Calculated properties

- K2NiF4 (dipotassium nickel tetrafluoride) [Fmmm, orthorhombic], V_{F} (q = 0) defect (next to 1 Ni), supercell size: 28 atoms: DFT-PBEsol net spin magnetisation per cell 0.999 Bohr magnetons, largest on-site spin moment 1.575 Bohr magnetons